First-principles data

MgBeSe2 in Cm, monoclinic by r2SCAN → mean on-site interatomic force constant (IFC) for Mg 109 N/m, mean on-site interatomic force constant (IFC) for Be 101 N/m, mean on-site interatomic force constant (IFC) for Se 134 N/m